Simulation summary

HISS predicts that In_Hf defect near the interface between amorphous HfO2 and the amorphous InGaZn4O7 beneath it (a-HfO2 side, 0.6 Å from interface 2, site with 7 O nearest neighbors) (remark: one site in one model; a metastable level in HSE06; not converged with the cell's size; the same calculation in HSE06 missed its lab check) has a transition level above valence band of amorphous InGaZn4O7 (0/-1) of 1.33 eV.
TASK predicts that interstitial C near the interface of amorphous Al2O3 on amorphous InGaZn4O7 (3.5 Å into the amorphous InGaZn4O7 from interface 2, bonded to 3 O at charge +4, bonded to 1 In + 2 O at charge +2) (remark: one site in one model; one charge is only metastable; the glass itself may hold the carrier; includes a wider rearrangement of the stack; the same calculation in HSE06 missed its lab check) has a transition level above valence band of amorphous InGaZn4O7 (+3/+2) of -0.28 eV.